First-principles data

- KNaBr2 (space group R-3m): r2SCAN+rVV10 magnitude of the Na quadrupole coupling constant 0.461 MHz, Na NQR frequency ν_NQR (highest line) 0.230 MHz, electric field gradient Vzz at Br -0.30 ×10²¹ V/m², Br-site field-gradient asymmetry parameter 0.00, magnitude of the Br quadrupole coupling constant 2.20 MHz, Br NQR frequency ν_NQR (highest line) 1.10 MHz
- Pt6InGe (space group P4/mmm): r²SCAN magnitude of the Ge quadrupole coupling constant 5.68 MHz, Ge NQR frequency ν_NQR (highest line) 0.946 MHz
- Ni2MnPtO8 (space group P2/m): r2SCAN+U magnitude of the Mn quadrupole coupling constant 25.3 MHz, Mn NQR frequency ν_NQR (highest line) 7.45 MHz
- C13H9ClN4OS (space group P-1): r2SCAN+rVV10 magnitude of the S quadrupole coupling constant 40.1 MHz, S NQR frequency ν_NQR (highest line) 21.9 MHz, electric field gradient Vzz at Cl 33.6 ×10²¹ V/m², Cl-site field-gradient asymmetry parameter 0.15, magnitude of the Cl quadrupole coupling constant 66.4 MHz, Cl NQR frequency ν_NQR (highest line) 33.3 MHz